DFT results

Crystal	Symmetry	System	Method	EA [eV]	experimental value
alpha-cristobalite SiO2	P41212	(001) surface, 8.8 Å film	PBEsol	4.51	SiO2 (phase not stated): electron affinity = 0.9 eV
Ga2AlP2As	P3m1	(11-20) surface, 3.9 Å film	rSCAN	3.76	-